First-principles data

orthorhombic Pb2S3 (space group Pnma) by r2SCAN+rVV10 → net spin moment 0.00 μ_B/atom